First-principles data

## TaN(100) (cubic, clean, distorted), surface Ta atom (bonded to 5 N, and to F of the adsorbate; 0.5 Å below the adsorbate-free surface's top heavy atom) beside adsorbed atomic F, surface concentration Γ = 0.65 nm⁻²
RPBE ΔSCF on r2SCAN+rVV10 geometries results
remark: its lab check passed, but had no case like this; the thin slab distorts; the surface is metastable, as it has a lower form; the slab is probably too thin, so it may be 0.4 eV off; its calibration, in a metal, may not carry over
Ta 4f7/2 binding energy (referenced to the Fermi level, calibrated to one measured line): 24.15 eV

## clean Ta(110) surface, surface Ta atom (bonded to 10 Ta, and to O and C of the adsorbate; 0.1 Å above the adsorbate-free surface's top heavy atom; one of 4 alike) beside intact adsorbed Mo(CO)6, surface concentration Γ = 0.81 nm⁻²
PBEsol ΔSCF on r2SCAN+rVV10 geometries results
remark: its lab check passed, but had no case like this
Ta 4f7/2 binding energy (referenced to the Fermi level, calibrated to one measured line): 22.28 eV
binding energy offset of the tantalum 4f7/2 photoemission peak from the substrate's own peak: 0.71 eV